{"compound": "Rb4Pd2SeS3", "space_group": "Cm", "method": "r²SCAN", "mean distance from S to its 2 nearest neighbours [Å]": 2.395, "mean distance from Se to its 2 nearest neighbours [Å]": 2.491}
{"compound": "Au₄K₂Rb₂Se₃S", "space_group": "Imm2", "method": "r²SCAN", "remark": "doubtful: two programs disagree under PBEsol", "mean distance from S to its 2 nearest neighbours [Å]": 2.321}